First-principles data

Within harmonic transition-state theory on RPBE//rev-vdW-DF2, Al(C2H5)3(ads) → Al(C2H5)2(ads) + C2H5(ads) on iPr-dad-precovered Al/Ni-terminated NiAl(110) (1.2 iPr-dad per nm²) (1.64 nm² cell, iPr-dad: 1,4-diisopropyl-1,4-diazabutadiene) (remark: no saddle, and the path may rise further; may be too fast, as any rise to the separated fragments isn't counted; the reactant is unbound in this method, so this means little) is found to have a log10 of the forward rate constant in s⁻¹ (200 °C) of 13.0, a log10 of the forward rate constant in s⁻¹ (300 °C) of 13.1 and a log10 of the forward rate constant in s⁻¹ (400 °C) of 13.1.
Within HSE06, the point defect Sc_Hf in HfO2 (Pca21, No. 29) (μ_tot(q = +1) = 2 μB, μ_tot(q = 0) = 1 μB) (remark: the same atoms are lower as another defect; from an extrapolated curve; such barriers missed their lab check, and real ones can be far lower) is found to have a classical capture barrier from the configuration-coordinate curves (hole capture at charge 0) of 0.08 eV and a Marcus capture barrier (hole capture at charge 0) of 0.08 eV.
Within HSE06, the point defect Mo_Si in 3C-SiC (F-43m, No. 216) (μ_tot(q = +2) = 0 μB, μ_tot(q = +1) = 1 μB) (remark: from an extrapolated curve; such barriers missed their lab check, and real ones can be far lower) is found to have a classical capture barrier from the configuration-coordinate curves (electron capture at charge +2) of 1.24 eV.
the aqueous cleavage of the Si-O bond of Si(CH2NH2)(OH)2-OSiH3 (a cluster model of a low-k film or a silane's monolayer) by water (helped by H3PO4) (3 further explicit waters, etchant at 1 mol/L, associative path) was studied in ωB97M-V/SMD//B3LYP-D4 (remark: this method missed its lab check), where its electronic energy of the second transition state relative to the separated reactants (H transfer) equals -59.5 kJ/mol, its electronic energy of the second intermediate relative to the separated reactants (adduct) equals -69.0 kJ/mol and its electronic energy of the third transition state relative to the separated reactants (Si-O breaks and H transfer) equals -54.7 kJ/mol.